| Crystal | Symmetry | Theory | Result |
|---|---|---|---|
| WTa₂VC₃ | R3m | AM05 | density of states N(E) averaged over approximately EF ± 0.2 eV 0.427 states/eV per atom |
| hcp Rb | - | DFT-LDA | density of states N(E) averaged over approximately EF ± 0.2 eV 0.876 states/eV per atom; avg. Fermi velocity vF 6.435 10⁵ m/s; E − E_bcc 3.51 meV per atom |